Computed values

CaRh3Ge2 in #74, (101)-oriented surface; r²SCAN; surface energy: 1.47 J/m2
orthorhombic CaHfO3 in Pnma; r²SCAN; energy of formation: -3.65 eV/atom; vs experimental value: formation enthalpy -433 kcal/mol (298 K)
W3Te3Se in R-3; r²SCAN+rVV10; bulk modulus: 38 GPa
Cd2Sn2Sb3As in C2; HSE06; theoretical band gap: 0.16 eV
TiTaVCo3Ge2Bi in #8, (10-1)-oriented surface, no spin; r²SCAN (remark: may be polar); surface energy: 2.15 J/m2
ordered AgInTe1.5S0.5 in #5; r²SCAN+rVV10; net moment: 0.00 μB/atom
PbBi3Ge5O14(AsO4) in #1; r²SCANh; energy of formation: -1.58 eV/atom
ordered Sr0.5Ca0.5HfO3 in #146; DD-RSH-CAM with spin-orbit coupling; theoretical excess of the least direct gap over the band gap by DD-RSH-CAM: 0.03 eV
RbNaTa2O6 in P4/mmm; r²SCAN; energy of formation: -2.85 eV/atom
SrZn3Al2 in #62; r²SCAN; net moment: 0.00 μB/atom
Nd3Os4Ge13 in #223; r²SCAN; shear modulus: 68 GPa; Young's modulus: 173 GPa
Y2ScSiC in #63; r²SCAN; energy of formation: -0.64 eV/atom
magnesium ditantalate (MgTa2O6) in #150, compare: structure; RPBE against the same structure relaxed again; energy in RPBE above the lower structure in its try's report: 29 meV per atom
Ag2ZnGeSe4 in I-42m; r²SCAN+rVV10; density: 5.69 g/cm³; energy above competing phases: 38 meV/atom; cohesive energy: 3.20 eV/atom
KWO3F in P-6; r²SCAN; shear modulus: 21 GPa; Young's modulus: 51 GPa
SrGaSbO in #62; r²SCAN+rVV10; energy of formation: -1.61 eV/atom
Ba2Pd3PtTl2In2 in Pm, (100) surface; RPBE (remark: on the first side of (100), C next to Pt, O to Ba and Tl); energy of CO2's fragments side by side in RPBE: -0.82 eV
Li2Cu2SiTe3Se in #62; HSE06; theoretical band gap: 1.55 eV
hexagonal tungsten monocarbide, point defect V_{C}⁰, C-rich; r²SCAN; defect formation energy: 2.61 eV
zeta-vanadia in #12; r²SCAN+U; density: 3.46 g/cm³; energy above competing phases: 33 meV/atom; vs experimental value: V2O5 (α, Pmmn): density 3.4 g/cm³
ordered SrSmGa0.75Al0.25O4 in #2; r²SCAN; density-of-states mass of the electrons: 0.70 mₑ; density-of-states mass of the holes: 4.75 mₑ; mean hole mass in r2SCAN: 1.84 mₑ; electrons' least distance to the next band, among the states near their edge: 0.18 eV; electron mass in the lightest direction: 0.57 mₑ; electron mass in the heaviest direction: 1.00 mₑ
Ca7Ag24CuF48 in #35, (110)-oriented surface; r²SCAN; surface energy: 0.44 J/m2
Sc4Os3In in #123; r²SCAN; volume: 17.6 Å³/atom
BeIn2S4 in I-4, (100) surface; r²SCAN; ionization energy: 6.51 eV
Hf2OsAl3 in #194; r²SCAN; mean energy of a set of vacancies: 2.29 eV
ordered BeSn0.5Si0.5N2 in #7; r²SCAN; volume: 9.6 Å³/atom
EuBi6Ge5Te15 in #157, (2-1-12)-oriented surface; r²SCAN+rVV10; surface energy: 0.41 J/m2
Fe2CoPb in #63; r²SCAN; theoretical band gap: 0.00 eV
Sc3Hf4TaN8 in R-3m; r²SCAN; bulk modulus: 261 GPa
strontia (SrO) in #194; r²SCAN; energy of formation: -2.94 eV/atom; vs experimental value: SrO (Fm-3m): formation enthalpy -141.1 kcal/mol, or -3.059 eV/atom (298 K)
BaMgPbAs2 in #166; HSE06; theoretical band gap: 0.40 eV
Y2PdSn6 in Cmmm; r²SCAN; shear modulus: 38 GPa; Young's modulus: 97 GPa